At the r²SCAN level, tetragonal Nb5Ni4P4 [#87] (face: (3 0 1), rich: P) shows a (301) surface energy γ for the lowest-energy termination at the phosphorus-rich limit of 1.86 J/m2.